Computed values

r2SCAN predicts that Sc2ZrPdCu2Al3 in Amm2 has a Sc-site Vzz of -2.29 ×10²¹ V/m², an EFG asymmetry parameter η at the Sc site of 0.08, a modulus of the scandium nuclear quadrupole coupling e²Qq/h of 12.2 MHz, a highest zero-field quadrupole resonance frequency of the Sc nuclei of 2.61 MHz, a Zr-site Vzz of -3.53 ×10²¹ V/m² and an EFG asymmetry parameter η at the Zr site of 0.43.

r2SCAN+rVV10 predicts that (H3O)In(HPO3)2 in P6_3mc has an In-site Vzz of 3.46 ×10²¹ V/m², an EFG asymmetry parameter η at the In site of 0.00, a modulus of the indium nuclear quadrupole coupling e²Qq/h of 64.6 MHz and a highest zero-field quadrupole resonance frequency of the In nuclei of 10.8 MHz.